DFT results

Sc3SnTe2 (Immm) was studied in HSE06, where its ΔEf equals -1.1 eV per atom.

Within r²SCAN+D3(BJ)-ATM, Al4PAsSb2 (P3m1, #156) is found to have a ΔEf of -0.4 eV per atom.

Within SG4, Pd6NbMg (P4/mmm, #123) is found to have a ΔEf of -0.5 eV per atom.

Within LDA, Al4PtIr (C2/m, #12) (remark: doubtful: it includes the strain energy of another functional's geometry) is found to have a ΔEf of -0.7 eV per atom.

Al5N4 (R-3m, #166) was studied in r²SCAN+D3(BJ)-ATM, where its ΔEf equals -1.2 eV per atom.

Within RPA@r²SCAN, HfTeCl2 (R3m) is found to have a ΔEf of -1.0 eV per atom.

Within optB88-vdW, In2HgSe4 (P-42m, #111) is found to have a ΔEf of -0.4 eV per atom.

MoNbZr2N4 (Pmm2, #25) was studied in MS-PBEl, where its ΔEf equals -1.1 eV per atom.

SnAg2Ba (R-3m, #166) was studied in SevenNet-0 (machine-learned potential), where its ΔEf equals -0.4 eV per atom.

NaLaOSe (P4/nmm, #129) was studied in SevenNet-l3i5 (machine-learned potential), where its ΔEf equals -2.3 eV per atom.

Within PBEsol, SnPt2ZrCa (I-4m2, #119) is found to have a ΔEf of -0.9 eV per atom.

Within PBEsol, Ta4AuC2S (P-6m2) is found to have a ΔEf of -0.7 eV per atom.

Ga2In3ScN6 (P3m1, #156) was studied in r²SCAN, where its ΔEf equals -0.5 eV per atom.

Zn2IrGe (P6_3/mmc, #194) was studied in PBEsol, where its ΔEf equals -0.2 eV per atom.

Within r²SCAN, TaScO4 (I4_1md, #109) is found to have a ΔEf of -3.5 eV per atom.

Al6Rh4NbTa (I4/mmm, #139) was studied in LDA, where its ΔEf equals -0.8 eV per atom.

AlGa2AgY (I-4m2, #119) was studied in LDA, where its ΔEf equals -0.5 eV per atom.

AgCuY2C (P4/mmm, #123) was studied in MS-PBEl, where its ΔEf equals -0.2 eV per atom.

Ti2Co3Al (R-3m) was studied in r²SCAN, where its ΔEf equals -0.3 eV per atom.

Sc2Se3 (C2/m) was studied in PET-OMat-S (machine-learned potential), where its ΔEf equals -1.7 eV per atom.

AuSnSb (F-43m) was studied in RPA@r²SCAN, where its ΔEf equals 0.1 eV per atom.

Within r²SCAN+D3(BJ), Li2K2SeTe (P4mm, #99) is found to have a ΔEf of -1.4 eV per atom.

Within mBEEF, RuBaSb (P4/nmm, #129) is found to have a ΔEf of -0.6 eV per atom.

Within r²SCAN, KLaIn2Br6 (R3) is found to have a ΔEf of -1.7 eV per atom.

InMnAg2O4 (C2/m, #12) was studied in HSE06, where its ΔEf equals -1.1 eV per atom.

LaIrGeN (P4/nmm) was studied in r²SCAN, where its ΔEf equals -1.0 eV per atom.

Within r²SCAN+D3(BJ), In4PAsSb2 (I-4, #82) (remark: doubtful: it includes the strain energy of another functional's geometry) is found to have a ΔEf of -0.3 eV per atom.

Within PBEsol, Ni4Nb (I4/m, #87) is found to have a ΔEf of -0.2 eV per atom.

Within PET-OMat-S (machine-learned potential), Ru2Si (P-62m, #189) is found to have a ΔEf of -0.3 eV per atom.

Within PBEsol, PbMg2S3 (P-3m1, #164) is found to have a ΔEf of -1.1 eV per atom.

Within r²SCAN-L, PdOsAs (F-43m, #216) is found to have a ΔEf of 0.2 eV per atom.

Within LDA, Pd2RbCs3Se4 (C2, #5) (remark: doubtful: it includes the strain energy of another functional's geometry) is found to have a ΔEf of -0.9 eV per atom.